Calculated properties

Within DFT (r2SCAN), Ru on Bi's site in Aurivillius-phase SrBi2Ta2O9 (Cmc21) is found to have a Q_Bader(Ru), q = +5 of 2.34 e, a Q_Bader(Ru), q = +4 of 2.28 e, a Q_Bader(Ru), q = +2 of 2.05 e, a Q_Bader(Ru), q = +1 of 1.83 e, a Q_Bader(Ru), q = 0 of 1.56 e and a Q_Bader(Ru), q = -1 of 1.20 e.
Within DFT (r2SCAN), cubic zinc sulphide (F-43m, No. 216) (under uniaxial tension along [100], all other stress components relaxed) is found to have a lateral strain ε_lat normal to the plane containing the load axis and [010] at 30% longitudinal tensile strain of -7.2 %.